Simulation summary

crystal  symmetry  case  functional  remark  result
tetragonal BiFe2Sc5  #123  -  r²SCAN  -  E_f -0.20 eV per atom
Na3Sb (0001) (P6_3/mmc) on a SiC2N4 (111) (Pn-3m) substrate  -  -  r2SCAN+rVV10  -  work of separation 0.833 J/m2; shortest film–substrate distance 2.41 angstrom; interface dipole potential -0.747 eV
BiTeI/SiH vdW heterojunction  -  -  HSE06 with r2SCAN's spin-orbit shift  -  computed band gap of SiH 2.91 eV; computed band gap of BiTeI 1.17 eV
junction between Zn0.375Cd0.625Se and Zn0.5Mg0.5Se, pseudomorphic on InP(001)  -  -  HSE06 + SOC  -  conduction band offset Ec(Zn0.5Mg0.5Se) − Ec(Zn0.375Cd0.625Se) 0.766 eV; valence band offset Ev(Zn0.375Cd0.625Se) − Ev(Zn0.5Mg0.5Se) 0.379 eV; computed band gap of Zn0.375Cd0.625Se 1.62 eV; computed band gap of Zn0.5Mg0.5Se 2.76 eV
TaS2 (0001) (P6_3/mmc) on a NbP (101) (I4_1md) substrate  -  -  r2SCAN+rVV10  -  work of separation 1.21 J/m2; shortest film–substrate distance 2.21 angstrom; Φ(TaS2) − Φ(NbP) 1.67 eV
MgF2 (101) (P4_2/mnm)/BaCO3 (100) (Pnma) heterojunction  -  -  r2SCAN+rVV10 with HSE06 band edges  -  valence band offset Ev(MgF2) − Ev(BaCO3) -2.73 eV; conduction band offset Ec(MgF2) − Ec(BaCO3) 0.635 eV
tetragonal Al3NdPt  #107  species: Mg, start: crystal  GGA-PBEsol  the crystal is unstable  energy released on reaction with solid magnesium 0.09 eV per Mg atom
interface between Ni (001) and zircon-type ZrSiO4 (101)  -  -  r2SCAN+rVV10  this method failed a lab check: a work of adhesion's change between two substrates  work of separation 1.53 J/m2; work of adhesion (capped at twice the metal surface energy) 1.53 J/m2; wetting angle 118 degrees
amorphous Si1O1.22N0.52 on 4H-SiC  -  -  r2SCAN with hybrid band edges  a learned potential made the glass  hole injection barrier 0.978 eV
Ta (110) (Im-3m) on a Pd (111) (Fm-3m) substrate  -  -  r2SCAN+rVV10  -  work of separation 5.57 J/m2; shortest film–substrate distance 2.45 angstrom; Φ(Ta) − Φ(Pd) -0.431 eV
SrS (100) (Fm-3m)/AgInS2 (110) (I-42d) heterojunction  -  -  r2SCAN+rVV10 with HSE06 band edges  -  valence band offset Ev(SrS) − Ev(AgInS2) -0.344 eV; conduction band offset Ec(SrS) − Ec(AgInS2) 1.62 eV
P213 CoSi(100) on Im-3m V(100)  -  -  r2SCAN+rVV10  -  work of separation 4.89 J/m2; shortest film–substrate distance 2.34 angstrom; Φ(CoSi) − Φ(V) 0.806 eV
monolayer MoTe2 on VSe2  -  -  r2SCAN+rVV10  -  unrelaxed work of separation W_sep 0.312 J/m2; vertical distance between the monolayer and the surface 3.57 angstrom; WF of the contact 5.19 eV; vacuum level change (sheet-covered minus bare surface) -0.300 eV
orthorhombic N2Nb3  #71  -  r2SCAN+rVV10  -  W_adh with GaN(10−10) (DFT, r²SCAN+rVV10) 3.40 J/m2
GaP (110) (F-43m) on an AlSb (110) (F-43m) substrate  -  -  r2SCAN+rVV10  -  work of separation 0.863 J/m2; shortest film–substrate distance 2.39 angstrom; interface dipole potential 0.123 eV
Fe (110) (Im-3m) on B6P (0001) (R-3m), coincidence cell 3  -  -  r2SCAN+rVV10 with HSE06 band edges  this method failed a lab check: a barrier's change between two metals on one substrate  Schottky barrier to the conduction band 1.21 eV; Schottky barrier to the valence band 1.99 eV
TiO2 (100) (P4_2/mnm) on a Ga4GeO8 (001) (C2/m) substrate  -  -  r2SCAN+rVV10  -  work of separation 1.49 J/m2; shortest film–substrate distance 1.89 angstrom; interface dipole potential -0.650 eV
YCuO2 (10-10) (P6_3/mmc)/SrSiO3 (11-1) (C2/c) heterojunction  -  -  r2SCAN+rVV10 with HSE06 band edges  -  valence band offset Ev(YCuO2) − Ev(SrSiO3) 2.75 eV; conduction band offset Ec(YCuO2) − Ec(SrSiO3) 0.217 eV
tetragonal Be3O4Zn  #121  (102) face  r²SCAN  -  ionization potential (IP) 6.73 eV
Fm-3m LiF(100) on I-42d CuBS2(110)  -  -  r2SCAN+rVV10  -  work of separation 0.219 J/m2; shortest film–substrate distance 2.69 angstrom; interface dipole potential 0.112 eV
Ni(001) on MgGa2O4(001) (spinel structure)  -  -  r2SCAN+rVV10  -  interface distance d_int 2.07 angstrom
KTaO3/YSc0.5In0.5O3 on SrTiO3(001)  -  -  a dielectric-dependent hybrid + SOC  -  valence band offset Ev(KTaO3) − Ev(YSc0.5In0.5O3) -0.130 eV; computed band gap of KTaO3 3.85 eV; computed band gap of YSc0.5In0.5O3 6.55 eV
KNbO3 (010) (Amm2) on a BaTiO3 (110) (P4mm) substrate, coincidence cell 2  -  -  r2SCAN+rVV10  -  work of separation 2.69 J/m2; shortest film–substrate distance 2.06 angstrom; interface dipole potential 0.440 eV
RuAl (111) (Pm-3m) on a NiAl (111) (Pm-3m) substrate, coincidence cell 4  -  -  r2SCAN+rVV10  -  work of separation 6.61 J/m2; shortest film–substrate distance 2.46 angstrom; Φ(RuAl) − Φ(NiAl) -0.00439 eV
Fm-3m PbS(100) on Fm-3m RbH(100), fit 2  -  -  r2SCAN+rVV10  -  work of separation 0.330 J/m2; shortest film–substrate distance 2.16 angstrom; interface dipole potential 1.24 eV
orthorhombic CrTaV  #63  -  GGA-PBEsol  -  calculated density 11.19 g cm⁻³; energy relative to the most stable decomposition products 30 meV per atom; density of states at the Fermi level 0.64 per eV per atom
TiO2 (112) (I4_1/amd) on a SrWO4 (001) (I4_1/a) substrate  -  -  r2SCAN+rVV10  -  work of separation 1.33 J/m2; shortest film–substrate distance 2.20 angstrom; interface dipole potential 1.26 eV
BaGa on amorphous HfSiO4  -  -  r2SCAN with HSE06 band edges  a learned potential made the glass; doubtful  Schottky barrier to the valence band 5.12 eV
Mo (110) (Im-3m) on CuAlS2 (101) (I-42d)  -  -  r2SCAN+rVV10 with HSE06 band edges  this method failed a lab check: a barrier's change between two metals on one substrate  Schottky barrier to the conduction band 1.59 eV; Schottky barrier to the valence band 1.55 eV
P63mc CdSe(10-10) on Fm-3m BaS(100)  -  -  r2SCAN+rVV10  -  work of separation 0.593 J/m2; shortest film–substrate distance 2.55 angstrom; interface dipole potential 1.91 eV
interface between Cu (111) and Ti-terminated 312 MAX-type Ti3SiC2 (0001)  -  -  r2SCAN+rVV10  -  work of separation 4.19 J/m2; work of adhesion (capped at twice the metal surface energy) 3.71 J/m2; wetting angle 0 degrees; interface distance d_int 2.30 angstrom
Fm-3m SrF2(111) on Fdd2 Ag2O3(010), fit 2  -  -  r2SCAN+rVV10  -  work of separation 0.796 J/m2; shortest film–substrate distance 2.02 angstrom; interface dipole potential -0.456 eV